Simulation summary

Within r2SCAN meta-GGA, thallium(I) borohydride (TlBH4) [F-43m] is found to have a theoretical density of 4.66 g/cm^3, a formation energy with respect to competing phases of 8 meV atom⁻¹ and a cohesive energy of 3.01 eV per atom.
Li3NbO4 [P2/c] was studied in r2SCAN meta-GGA, where its theoretical density equals 3.97 g/cm^3, its formation energy with respect to competing phases equals 6 meV atom⁻¹ and its cohesive energy equals 5.44 eV per atom.
Within DFT (PBE), Pr3Cr4Si6C2 [Cmmm] is found to have a theoretical density of 5.82 g/cm^3, a formation energy with respect to competing phases of 17 meV atom⁻¹ and an electronic density of states at the Fermi level N(EF) of 0.59 per eV per atom.
potassium manganese oxide (KMnO2) [Pmn21] was studied in r²SCAN+U+rVV10, where its theoretical density equals 3.98 g/cm^3.
AgAuP2O6 [C2] was studied in DFT (PBE), where its theoretical density equals 3.56 g/cm^3 and its cohesive energy equals 4.59 eV per atom.
Within r2SCAN meta-GGA, Sr4Cu3ScO8 [P4/mnc] is found to have a theoretical density of 5.16 g/cm^3, a formation energy with respect to competing phases of 40 meV atom⁻¹ and a cohesive energy of 5.21 eV per atom.
Within r2SCAN meta-GGA, SmIr2P2 [C2] is found to have a theoretical density of 11.00 g/cm^3 and an electronic density of states at the Fermi level N(EF) of 0.271 per eV per atom.
Nb2CS2 [R-3m] was studied in r²SCAN+rVV10, where its theoretical density equals 5.47 g/cm^3, its cohesive energy equals 6.50 eV per atom and its electronic density of states at the Fermi level N(EF) equals 0.157 per eV per atom.